Simulation summary

Fe2BSb in P21; PBE; formation energy per atom: 0.19 eV/atom